With MACE-MPA-0 (machine-learned potential), we obtain for Ag4BaCaSi4 (space group Cmmm) (remark: without LO-TO splitting) a maximum zone-center phonon frequency (no LO-TO splitting) of 398 cm^-1.